Computed values

With r²SCAN, we obtain for an O atom (bonded to 2 In and 2 Zn; 3.72 Å from the defect) at interstitial H (charge +1; as a hydroxyl; nearest metals Ga at 2.4 Å, Zn at 2.5 Å, In at 2.9 Å, Zn at 2.9 Å and Zn at 3.0 Å) in amorphous InGaZnO4 of low density (5.24 g/cm³) (remark: such values missed their lab check; a learned potential made the glass; includes a lasting rearrangement of the glass) a ¹⁷O quadrupole coupling constant (C_Q) of 1.37 MHz and an asymmetry ηQ of the quadrupole coupling tensor of 0.64.